1. Si(100)-(2×1), with one OH and one H on each dimer, and every OH on the same side of the row, surface Si atom (bonded to H and 2 Si, and to O of the adsorbate; 1.4 Å below the adsorbate-free surface's top heavy atom) beside reacted N2O (split into N2 (with no bond to the surface) and O (on Si)), coverage 0.85 per nm²: HSE06 ΔSCF on r²SCAN+rVV10 geometries (remark: other products may be lower) Si 2p3/2 BE (vs. E_vac of the adsorbate-free surface, one-point calibration to experiment) 104.87 eV, Si 2p3/2 BE shift from the substrate signal 1.19 eV
2. dehydrated amorphous SiO2 surface exposing strained silicon atoms and bearing 1.4 free OH groups per square nanometer, surface Si atom (bonded to 4 O, and to N of the adsorbate; 1.4 Å below the adsorbate-free surface's top heavy atom) beside intact adsorbed trimethyl(pyrrolidino)silane, coverage 0.69 per nm²: r²SCAN ΔSCF on r²SCAN+rVV10 geometries (remark: its lab check passed, but had no case like this; one small patch, and a learned potential made the glass; the surface is metastable, as it has a lower form) Si 2p3/2 BE (vs. E_vac of the adsorbate-free surface, one-point calibration to experiment) 109.08 eV, Si 2p3/2 BE shift from the substrate signal 0.26 eV, Si 2p3/2 core-level shift excluding final-state screening, relative to the same line of the substrate 0.71 eV, final-state term of ΔE_B(Si 2p3/2) relative to the substrate peak -0.45 eV